compound & case & theory & result \\
\hline
gas-phase reaction Sc(triaz)3 → Sc(triaz)2 + triaz & triaz: 1,3-diisopropyltriazenido & PBE0-D3(BJ) & initial-state Sc-N bond length for the ligand that is lost 2.193 angstrom; total bond order to the leaving ligand (Wiberg-Mayer analysis) 0.88; q_Bader(LG), reactant (LG = leaving group) -0.71 e; electronic dissociation energy to unrelaxed fragments 505 kJ mol⁻¹ \\
gas-phase reaction Sc(NMe2)3 → Sc(NMe2)2 + NMe2 & - & PBE0-D3(BJ) & initial-state Sc-N bond length for the ligand that is lost 2.004 angstrom; total bond order to the leaving ligand (Wiberg-Mayer analysis) 0.87; compliance-based force constant of the bond that breaks 248 N/m; q_Bader(LG), reactant (LG = leaving group) -0.66 e; electronic dissociation energy to unrelaxed fragments 363 kJ mol⁻¹ \\